Calculated properties

| Formula | Space group | Case | Theory | Remark | Result |
|---|---|---|---|---|---|
| MnCu2 | Pnma | +3% uniaxial strain along [100] | GGA-PBE | - | D(E) averaged from about 0.4 eV below to about 0.4 eV above E_F 0.649 states/eV per atom; maximum site-projected spin moment 3.265 μB; energy relative to the unstrained structure 3.781 meV per atom; axial stress under uniaxial loading (tensile positive) 2.704 GPa |
| tetragonal MnTiCa₂O₆ | P4/mmm | - | SevenNet-l3i5 (machine-learned potential) | not the ground state | atomic volume 11 Å³ per atom |
| monoclinic ordered In₀.₅Ga₁.₅O₃ | Cm | +4.5% biaxial strain in the (010) plane, other dimensions held | GGA-PBE | - | CBM effective mass 0.17 mₑ |
| rhombohedral AlBAsSb | R3m | - | LDA | - | atomic volume 19 Å³ per atom |